Simulation summary

ordered Sn0.1Ge0.3Si0.6 [Cm] by GGA-PBEsol (remark: doubtful: the k-points may have missed a band edge, or a crossing of bands) => calculated E_gap (HOMO-LUMO) 0.063 eV
Sb6Se4Te5 [P-1], neutral hydrogen interstitial defect (H(i)), 30-site supercell by r2SCAN+D3(BJ) => calculated E_gap (HOMO-LUMO) 0.000 eV
tavorite LiFeSO4F [P-1] by HISS => calculated E_gap (HOMO-LUMO) 5.814 eV, maximum site-projected spin moment 3.603 μ_B
Li2CoGeS4 [Pc], neutral sulfur self-interstitial (S(i)), 32-site supercell by WC => calculated E_gap (HOMO-LUMO) 0.199 eV
ordered W0.5Mo0.5SSe [Pmn2_1], scandium on the tungsten site (Sc(W)), 1-in-4 replacement by rVV10 (remark: doubtful: the cell isn't fully relaxed) => calculated E_gap (HOMO-LUMO) 0.000 eV
PrC3O6H3 [R3m], neutral O vacancy (2-fold site), 26-atom cell by HSE => calculated E_gap (HOMO-LUMO) 3.019 eV, total spin moment m_s of the cell 4 μ_B, maximum site-projected spin moment 1.903 μ_B
2H-MoSe2, vanadium on the molybdenum site, dopant: V, 12.5% by LDA => calculated E_gap (HOMO-LUMO) 0.000 eV
In3GaSe4 [R3m], Sn substituting for In (site 2 of 3), 1 in 12 by HSE06+D3(BJ) => calculated E_gap (HOMO-LUMO) 0.000 eV
YAgPd6O8 [Pm-3], neutral hydrogen interstitial defect (H(i)), 32-site supercell by HSE => calculated E_gap (HOMO-LUMO) 0.000 eV
fluorite CaF2, potassium on the calcium site (K(Ca)), dopant: K, 12.5% by HSE => calculated E_gap (HOMO-LUMO) 0.000 eV
Sn6SiO8 [I-4m2], iron on the tin site (Fe(Sn)), 1-in-12 replacement by GGA-PBEsol => calculated E_gap (HOMO-LUMO) 0.240 eV
ordered W0.5Mo0.5STe [R3m], bismuth on the molybdenum site (Bi(Mo)), 1-in-4 replacement by HSE (remark: doubtful: the moment doesn't fit the electron count, so bands are partly filled on this k-mesh) => calculated E_gap (HOMO-LUMO) 0.000 eV, total spin moment m_s of the cell 1.5 μ_B, maximum site-projected spin moment 0.214 μ_B
Li2CuO2 [C2/m] by HSE => calculated E_gap (HOMO-LUMO) 2.937 eV, maximum site-projected spin moment 0.705 μ_B; vs experiment: Li2CuO2 (Immm): ordered moment 0.92 μB (for Cu, very low temperature)
ordered Ta0.5Nb0.5As0.5P0.5 [Pc], vanadium on the tantalum site (site 1 of 2), 1-in-8 replacement by HSE => calculated E_gap (HOMO-LUMO) 0.000 eV
PbTl2OsO6 [R-3], zinc on the thallium site (Zn(Tl)), 1-in-6 replacement by GGA-PBEsol => calculated E_gap (HOMO-LUMO) 0.000 eV
stannite Cu2HgSnS4, lead on the tin site (Pb(Sn)), 1-in-4 replacement by AM05 => calculated E_gap (HOMO-LUMO) 0.000 eV
BaTiNiP2 [I-4m2], neutral antisite titanium on the nickel sublattice (Ti(Ni)), 25-site supercell by LDA => calculated E_gap (HOMO-LUMO) 0.000 eV
Sn3Ge3Si2 [Pmm2] by mBEEF => calculated E_gap (HOMO-LUMO) 0.000 eV
SiAs2, neutral silicon-site vacancy (V(Si)) (site 2 of 2) in a sheet, 48-site supercell by r2SCAN+rVV10 => calculated E_gap (HOMO-LUMO) 0.558 eV
Mo2VSe5Te, Al substituting for Mo (next to 4 Se and 2 Te) in a sheet, 1 in 6 by HSE (remark: doubtful: the moment doesn't fit the electron count, so bands are partly filled on this k-mesh) => calculated E_gap (HOMO-LUMO) 0.000 eV, total spin moment m_s of the cell 0.994 μ_B, maximum site-projected spin moment 1.371 μ_B
MnTiF6 [Fm-3m], oxygen on the fluorine site (O(F)), 1-in-24 replacement by r2SCAN+rVV10 => calculated E_gap (HOMO-LUMO) 0.180 eV
Li4CdP2 [R-3m], neutral antisite phosphorus on the cadmium sublattice (P(Cd)), 28-site supercell by WC => calculated E_gap (HOMO-LUMO) 0.000 eV
ordered CdS0.2Te0.8 [Cm], neutral copper interstitial defect (Cu(i)), 30-site supercell by LDA => calculated E_gap (HOMO-LUMO) 0.000 eV
K2YSbS4 [P2/m], neutral Y-on-K antisite (site 1 of 2), 32-atom cell by HSE => calculated E_gap (HOMO-LUMO) 0.000 eV
YO [R-3m], neutral yttrium-site vacancy (V(Y)) (6-fold site), 28-site supercell by GGA-PBEsol => calculated E_gap (HOMO-LUMO) 0.000 eV
RhClI2, tellurium on the iodine site (Te(I)) in a sheet, 1-in-16 replacement by GGA-PBEsol => calculated E_gap (HOMO-LUMO) 0.479 eV
PbTe2 [Pa-3], neutral Pb-on-Te antisite, 24-atom cell by r²SCAN => calculated E_gap (HOMO-LUMO) 0.000 eV
In2PAs [R3m] by LDA => calculated E_gap (HOMO-LUMO) 0.000 eV
Sc6MoO12 [R-3], tin on the scandium site (Sn(Sc)), 1-in-18 replacement by DSH => calculated E_gap (HOMO-LUMO) 2.826 eV, total spin moment m_s of the cell 1 μ_B, maximum site-projected spin moment 0.618 μ_B
CuPtF6 [P-1] by HSE => calculated E_gap (HOMO-LUMO) 3.574 eV, maximum site-projected spin moment 0.854 μ_B
ZrI2Cl [Amm2] by HSE06+D3(BJ) => calculated E_gap (HOMO-LUMO) 0.968 eV
Ga3PAs2 [Pm], neutral arsenic-site vacancy (V(As)) (site 3 of 4), 24-site supercell by r²SCAN => calculated E_gap (HOMO-LUMO) 0.000 eV